Calculated properties

Sr6GeN2Se [Pmn21] by HSE → calculated direct band gap 0.81 eV, calculated density 4.38 g cm⁻³, decomposition energy (negative if stable) 8 meV atom⁻¹